| crystal | system | functional | remark | smallest bonded N–Si distance [angstrom] | longest N–Si bond [angstrom] | bond length between surface N and adsorbate Si [angstrom] |
|---|---|---|---|---|---|---|
| clean β-Si₃N₄(0001) slab | surface N atom (bonded to 2 Si, and to Si of the adsorbate; 0.2 Å below the adsorbate-free surface's top heavy atom) beside intact adsorbed SiCl4, coverage 0.67 per nm² | r2SCAN+rVV10 | the surface is metastable, as it has a lower form; at best metastable, as a reacted form is lower | 1.72 | 1.77 | 1.72 |